DFT results

Crystal  Symmetry  Case  Method  Remark  Formation energy [eV]
NbW2S3Te3  Cm  neutral W vacancy (10-fold site), 27-atom cell, from the pure elements  vdW-DF3-opt2  doubtful: it includes the strain energy of another functional's geometry  3.08
ordered Fe5Ga0.5Al2.5  #5  neutral vacancy on the iron sublattice (11-fold site), 32-site supercell, all Δμ = 0 relative to the elemental phases  HSE  doubtful: it includes the strain energy of another functional's geometry  -1.20
Hf3Zr2C2N3  I4mm  neutral N vacancy (site 3 of 3), 50-atom cell, from the pure elements  HSE  doubtful: it includes the strain energy of another functional's geometry  3.37
Lu2Te3  #70  neutral hydrogen interstitial, 40-site supercell, μ_Te at the Te-rich limit  GGA-PBEsol  doubtful  1.05
Sr3TaTi2O9  P-3m1  neutral Sr-on-Ti antisite, 45-atom cell, from the pure elements  N12  doubtful: it includes the strain energy of another functional's geometry  3.34
BaZn2Al  #160  neutral vacancy on the barium sublattice, 32-site supercell, all Δμ = 0 relative to the elemental phases  GGA-PBEsol  -  2.22
stishovite (SiO2)  P42/mnm  neutral Si vacancy, 24-atom cell, O-rich  PBEsol+D3(BJ)  doubtful: it includes the strain energy of another functional's geometry  5.92
Y2Pd6P3  #157  neutral interstitial phosphorus, 33-site supercell, all Δμ = 0 relative to the elemental phases  DFT-LDA  doubtful: it includes the strain energy of another functional's geometry  -0.67